{"formula": "single Bi atom adsorbed on Al(111)", "xc": "r2SCAN+rVV10", "distance to the closest Al atom at the energetically most favorable site [Å]": 2.78, "adsorption height at the most stable site, measured from the clean surface's topmost atom [Å]": 2.24, "magnitude of the adatom's Hirshfeld magnetic moment (spin only) at the lowest-energy site [μ_B]": 0.00, "hcp-hollow energy minus fcc-hollow energy [eV]": 0.118}